DFT results

## O7SnSr3Ti [I4mm]
r2SCAN+rVV10 results
calculated E_gap: 2.36 eV

## Al2CuTi [P4/mmm]
TPSS results
calculated E_gap: 0.00 eV

## C7H6N2 [P2_1]
r²SCAN results
calculated smallest direct gap: 3.761 eV

## IrKS2 [R-3m]
optB88-vdW results
Debye temperature derived from elastic moduli: 327.2 K